Computed values

Compound, Theory, Interfacial energy [J/m2]
SnP3/4H-SiC(000-1) metal-semiconductor junction, r2SCAN, 1.56
Ta5Si3/β-Ga2O3(001) metal-semiconductor junction, r2SCAN, 1.51
YNi5 on AlGaN2(0001), r2SCAN, 1.24
Sr/GaN(0001) metal-semiconductor junction, r2SCAN, 0.54
ZrVSi/AlGaN2(0001) metal-semiconductor junction, r2SCAN, 0.79
Sr/InAlP2(001) metal-semiconductor junction, r2SCAN, -2.14
Li/ZnTe(001) metal-semiconductor junction, r2SCAN, -3.26
NbSi2 on AlGaAs2(001), r2SCAN, 1.50
ScPt/β-Ga2O3(001) metal-semiconductor junction, r2SCAN, -2.57
Ti2N/AlGaSb2(110) metal-semiconductor junction, r2SCAN, 0.86
PdGa5 on 4H-SiC(000-1), r2SCAN, 1.35
Pd3Sn/GaN(000-1) metal-semiconductor junction, r2SCAN, 1.02